{"compound": "thermal ALD of Ti5Si3 on Si/Ti-terminated Ti5Si3(0001) from Ti(C6H6)2, then SiH3Cl", "system": "doses: 10 Pa for 2 s then 100 Pa for 10 s, with 5 s purges", "method": "a mean-field microkinetic model on r2SCAN+rVV10//rev-vdW-DF2 (worse than guessing on published processes)", "remark": "this model missed its lab check; growth from the precursor alone may be false; the model has no sink for the precursor's carbon, so any that stays limits growth; self-limited growth, off the film's composition", "net Si GPC at 200 °C [atoms/nm²]": 0.16, "net Ti GPC at 200 °C [atoms/nm²]": 0.16}
{"compound": "reactant complex of the gas-phase ligand exchange TaH3Cp2 + AlCl3 → TaH3CpCl + AlCpCl2", "system": "multiplicity = 1", "method": "ωB97M-V//ωB97X-D3(BJ)", "remark": "not checked against measurements", "298 K enthalpy referenced to the isolated reactants [kJ mol⁻¹]": -130.8}
{"compound": "R-type (parallel) bilayer GaS sliding from the AbbA BccB state to the AbbA CaaC state", "system": "in-plane lattice strained -4% along both axes, site letters run upward, cations lowercase and anions uppercase", "method": "optB86b-vdW", "remark": "not checked against measurements", "FK-model line energy of a shear stacking boundary [eV/nm]": 0.674, "tensile-type domain boundary energy (Frenkel-Kontorova) [eV/nm]": 1.135, "domain wall width w_tensile (FK model) [nm]": 8.14}
{"compound": "(001)-oriented polar orthorhombic Hf0.5Zr0.5O2 (space group Pca2_1) between short-circuited (110)-oriented tungsten electrodes", "system": "8 cation planes thick, ordered alloy, bcc W strained to fit the film, abrupt single-domain model, polarization counted from cubic fluorite, with 1/2 H added for each outermost cation at its top interface, at the bottom electrode", "method": "r2SCAN+rVV10", "remark": "this method missed its lab check; includes any change in the interface's bonding", "n-type Schottky barrier for P away from the electrode relative to P toward it [eV]": -0.49, "effective screening length λ_eff [Å]": -0.038}
{"compound": "shorted capacitor of polar (Pca21) ZrO2 (001) on Ti-ended TiN(111) and under Mo(110)", "system": "8 cation planes thick, rock-salt TiN and bcc Mo strained to fit the film, abrupt single-domain model, polarization counted from cubic fluorite", "method": "r2SCAN+rVV10", "remark": "not checked against measurements", "Eup − E_down per unit area [J/m²]": -0.67, "VTE at which both polarities are equally favorable in energy (first-order estimate) [V]": 0.68}
{"compound": "α-cristobalite SiO2(101) with 4.9 single silanols per nm²", "system": "surface O atom (bonded to H and Si, and to V of the adsorbate; level with the adsorbate-free surface's top heavy atom) beside the adsorbed product of the step O-VO(OiPr)2* + H → O-VO(OiPr)* + iPrOH (earlier: VO(OiPr)3 binds at O-H and loses OiPr as iPrOH), coverage 0.61 per nm²", "method": "PBEsol ΔSCF on r2SCAN+rVV10 geometries", "remark": "its lab check passed, but had no case like this; the product may have lower forms", "binding energy Eb of the oxygen 1s level with respect to the vacuum level of the surface without adsorbates (calibrated to one measured line) [eV]": 539.61, "O 1s BE shift from the substrate signal [eV]": 1.67}
{"compound": "zircon (ZrSiO4)", "system": "P incorporated on the Si sublattice (PSi), μ_tot(q = 0) = 1 μB, μ_tot(q = -1) = 0 μB, q = 0 in a metastable atomic configuration", "method": "DD-r2SCAN", "remark": "one charge is never the lowest (negative U); it has rearranged away from the named sites; a lower electronic state was found; such values missed their lab check", "relaxation energy in charge state 0, from the equilibrium geometry of charge state -1 [eV]": 2.99, "relaxation energy in charge state -1, from the equilibrium geometry of charge state 0 [eV]": 2.29}
{"compound": "gas-phase proton-transfer reaction W(CH3)5Cl + HCl → W(CH3)4Cl2 + CH4", "method": "transition-state theory with Eckart tunneling on ωB97M-V//ωB97X-D3(BJ)", "remark": "this method missed its lab check on rates", "log10 of the reaction efficiency k/k_coll at 100 °C in the high-pressure limit": -11.3, "log10 of the reaction efficiency k/k_coll at 200 °C in the high-pressure limit": -10.0, "log10 of the reaction efficiency k/k_coll at 300 °C in the high-pressure limit": -9.1, "log10 of the reaction efficiency k/k_coll at 400 °C in the high-pressure limit": -8.5}
{"compound": "LiF", "space_group": "Fm-3m", "system": "tensile loading in the [111] direction, uniaxial stress state", "method": "r2SCAN meta-GGA", "transverse strain along [1-10] at 15% tensile strain [%]": -0.9}
{"compound": "a shorted capacitor of wurtzite Al0.67Sc0.33N (0001) between Ti-ended TiN(111) electrodes", "system": "8 cation planes thick, ordered alloy with zigzag chains of the rarer cation, rock-salt TiN strained to fit the film, single domain, with In in place of all the outermost cations at its top interface, polarized toward the top interface, planes counted from the interface that the polarization points away from", "method": "r2SCAN+rVV10", "remark": "not checked against measurements; the electrode is strained by up to 5.6%; an interface reacted", "local density of states at the Fermi energy in cation plane 7 [per eV per cation]": 0.037, "local density of states at the Fermi energy in cation plane 8 [per eV per cation]": 0.17}
{"compound": "gaseous NiCl2(OMe2)", "system": "name: dichloro(dimethyl ether)nickel", "method": "G0W0@ωB97X-D3(BJ)//ωB97X-D3(BJ)", "remark": "not checked against measurements", "IE of occupied level 19, numbered from the top with degenerate levels merged [eV]": 14.0, "IE of occupied level 20, numbered from the top with degenerate levels merged [eV]": 14.6, "IE of occupied level 21, numbered from the top with degenerate levels merged [eV]": 14.8, "IE of occupied level 22, numbered from the top with degenerate levels merged [eV]": 14.9, "IE of occupied level 23, numbered from the top with degenerate levels merged [eV]": 15.0, "IE of occupied level 24, numbered from the top with degenerate levels merged [eV]": 15.1}
{"compound": "aqueous-phase scission of the silicon–oxygen bond in SiF3-OSiH3 (a molecular model for SiO2) by the HF2⁻ ion", "system": "with 4 extra explicit water molecules and 1 M etchant, via an associative route", "method": "ωB97M-V/SMD//B3LYP-D4", "remark": "this method missed its lab check", "Gibbs energy of activation at 25 °C taken as the largest increase from the reactants or any preceding minimum on or off the reaction path [kJ mol⁻¹]": 25.8, "log₁₀(k_TST/s⁻¹) per bond (25 °C, [etchant] = 1 M)": 8.3}